Simulation summary

Q: What does r2SCAN+U give for La6GaBr7 (Fm-3m, No. 225)?
A: The volume is 33.6 Å³/atom.

Q: What does r2SCAN meta-GGA give for Mn3GeB (Pm-3m, No. 221)?
A: The largest atomic moment is 3.25 μB, the magnetisation is 1.79 T, the size of the spin polarisation at Fermi level is 6 % and the lead of parallel spins over the best other order is 93 meV per magnetic atom.

Q: What does r2SCAN+rVV10 give for RbPbCl3 (Pnma, No. 62)?
A: The energy of formation is -1.79 eV/atom.

Task: estimate the DFT (PBE) result for Pd4Au3Hg (Im-3m, No. 229).
Answer: net moment 0.00 μB/atom

Task: estimate the DFT (PBE) result for CsAgCu2Se2 (C2/m, No. 12) (no spin).
Answer: density 4.46 g/cm³ and cohesive energy 3.06 eV/atom

Task: estimate the r2SCAN+U+rVV10 result for MgNi(OH)6 (P1).
Answer: volume 6.8 Å³/atom

Q: What does r2SCAN meta-GGA give for Li4SmTl4Pb (P4/m, No. 83)?
A: The volume is 22.8 Å³/atom.

Task: estimate the DFT (PBE) result for K4LiTlSn3 (Cc).
Answer: volume 38.1 Å³/atom

Task: estimate the r2SCAN meta-GGA result for TmAgSi (P-62m, No. 189).
Answer: shear modulus 64 GPa and Young's modulus 159 GPa

Task: estimate the r2SCAN+U result for Li3Ni3TiO8 (C2/m, No. 12).
Answer: energy of formation -1.85 eV/atom

Q: What does r2SCAN+rVV10 with independent particles and HSE06's gap, where absorption reaches 1 per μm give for RbLa2CuS6 (C2/m, No. 12) (gap: HSE06, wavelength: 589, thickness: 500) (remark: by direct transitions alone, 0.18 eV above the indirect gap)?
A: The photon energy at which absorption reaches 1 per μm is 1.73 eV.

Task: estimate the r2SCAN meta-GGA result for BeWN2 (P6_3mc, No. 186).
Answer: bulk modulus 307 GPa

Q: What does r2SCAN meta-GGA give for KCuAu2S2 (C2/m, No. 12)?
A: The density is 6.06 g/cm³ and the cohesive energy is 3.43 eV/atom.

Task: estimate the r2SCAN meta-GGA result for Rb3CoS3 (C2/m, No. 12).
Answer: density 3.14 g/cm³, energy above competing phases 6 meV/atom and cohesive energy 3.31 eV/atom

Task: estimate the r2SCAN meta-GGA result for TlAg3O3 (I4_132, No. 214).
Answer: density 6.88 g/cm³, energy above competing phases 170 meV/atom, cohesive energy 2.95 eV/atom and states at Fermi level 0.22 per eV per atom

Task: estimate the r2SCAN meta-GGA result for RbPbF3 (Pmmn, No. 59).
Answer: volume 22.2 Å³/atom

Task: estimate the r2SCAN+U result for MnNbSbO6 (P-42_1m, No. 113).
Answer: lesser of the donor's d share of the valence edge and the acceptor's d share of the conduction edge 22 %

Q: What does the learned potential PET-OMATPES, at its own relaxed structure and not DFT's give for K2CrF5 (Pnma, No. 62)?
A: The volume, as a learned potential alone relaxes it is 14.60 Å³ per atom, the formation energy, as a learned potential alone relaxes it is -3.201 eV per atom and the energy above rivals, as a learned potential alone relaxes it is -17 meV per atom.

Task: estimate the HSE06 with spin-orbit coupling result for Li2CuSb (F-43m, No. 216).
Answer: excess of the least direct gap over the band gap by HSE06 with spin-orbit coupling 0.92 eV and narrowing of HSE06's band gap by spin-orbit coupling 0.20 eV

Q: What does r2SCAN meta-GGA give for NiMnCr2O6 (R3)?
A: The theoretical band gap is 1.42 eV.

Task: estimate the DFT (PBE) result for La2Cu2Br (R-3m, No. 166).
Answer: volume 26.3 Å³/atom

Q: What does r2SCAN+U give for MnReO4 (P-1, No. 2)?
A: The largest atomic moment is 4.04 μB, the magnetisation is 0.00 T and the lead of parallel spins over the best other order is -43.5 meV per magnetic atom.

Q: What does PBEsol, at 300 K with vibrations give for Li5CuS3 (P3m1, No. 156)?
A: The volume at 300 K with vibrations by PBEsol is 14.97 Å³ per atom.

Task: estimate the r2SCAN meta-GGA result for AgAl5S8 (C2/m).
Answer: density 3.33 g/cm³, energy above competing phases 156 meV/atom and cohesive energy 4.16 eV/atom
In the lab, Ag0.5Al2.5S4 (alloy, spinel, Fd-3m) shows a density of 3.26 g/cm³ (X-ray density).

Q: What does r2SCAN+U give for K2MnO4 (Cmcm, No. 63)?
A: The energy of formation is -1.66 eV/atom.
In the lab, K2MnO4 (orthorhombic, Pnma) shows a formation enthalpy of -1180 kJ/mol.

Q: What does DFT (PBE) give for TbPdSb (P6_3mc, No. 186)?
A: The density is 9.37 g/cm³ and the states at Fermi level is 0.12 per eV per atom.

Task: estimate the r2SCAN meta-GGA result for Cu2TiAl (I4/mmm).
Answer: density 6.25 g/cm³, energy above competing phases 40 meV/atom, cohesive energy 4.31 eV/atom and states at Fermi level 0.44 per eV per atom

Q: What does r2SCAN with spin-orbit coupling give for Tl2HgCl4 (P4/mmm)?
A: The band gap with spin-orbit coupling in r2SCAN is 1.91 eV.

Q: What does r2SCAN+rVV10 give for Si6BiAs3 (P-3m1, No. 164)?
A: The bulk modulus is 39 GPa.

Q: What does r2SCAN meta-GGA give for BaMgTaN3 (Imm2, No. 44)?
A: The net moment is 0.00 μB/atom.

Q: What does r2SCAN+U+rVV10 give for InF3 (R-3c, No. 167)?
A: The energy of formation is -2.81 eV/atom.
When it is measured, the formation enthalpy is -1189 kJ/mol.

Q: What does DFT (PBE) give for GeSi3C4 (Pmn2_1, No. 31)?
A: The density is 3.90 g/cm³, the energy above competing phases is 115 meV/atom and the cohesive energy is 6.14 eV/atom.